Computed values

We ran harmonic transition-state theory on optB88-vdW//rev-vdW-DF2 on the reaction Rh(EtCp)(cod)* → Rh(cod)* + (EtCp)* on Rh(111) precovered with 7.6 O per nm² (1.57 nm² cell, cod: 1,5-cyclooctadiene) (remark: the same calculation in rev-vdW-DF2 missed its lab check on clean surfaces' barriers; the layer has a lower arrangement that the search missed; the layer rearranges into a higher form than its reference, and a lower one may exist; the search may have missed a lower arrangement of the layer; any barrier to entering the layer is left out; the saddle is mainly another motion than the bond's breaking; may be too fast, as any rise to the separated fragments isn't counted) and found that its log10 of the reaction probability per collision from the gas (300 °C, if the layer doesn't block it) is -3.7.

We ran harmonic transition-state theory on r2SCAN+rVV10//rev-vdW-DF2 on CH3CH2OH* → CH3CH2O* + H* on Mo(110) precovered with 1.8 CH2CHCHCH2/nm² (A = 1.12 nm²) (remark: the same calculation in rev-vdW-DF2 missed its lab check on clean surfaces' barriers; the layer has a lower arrangement that the search missed; any barrier to entering the layer is left out) and found that its log10 of the reaction probability per collision from the gas (300 °C, if the layer doesn't block it) is 0.0.

When the reaction Al(CH3)3* → Al(CH3)2* + CH3* on Ru(10-15) precovered with 2.4 Me-amd per nm² (1.69 nm² cell, Me-amd: N,N'-dimethylacetamidinate) is calculated with harmonic transition-state theory on optB88-vdW//rev-vdW-DF2 (remark: the same calculation in rev-vdW-DF2 missed its lab check on clean surfaces' barriers; the barrier may be far too high, as the path may not begin at the reactant's lowest pose; any barrier to entering the layer is left out; may be too fast, as any rise to the separated fragments isn't counted), the log10 of the reaction probability per collision from the gas (300 °C, if the layer doesn't block it) is 0.0.

We ran harmonic transition-state theory on optB88-vdW//rev-vdW-DF2 on the dissociation of adsorbed HCHO into adsorbed HCO and H on Cl-precovered Ir(111) (7.8 Cl atoms per nm²) (A = 1.03 nm²) (remark: the same calculation in rev-vdW-DF2 missed its lab check on clean surfaces' barriers; the layer rearranges into a higher form than its reference, and a lower one may exist; the search may have missed a lower arrangement of the layer; any barrier to entering the layer is left out) and found that its log10 of the reaction probability per collision from the gas (300 °C, if the layer doesn't block it) is -4.4.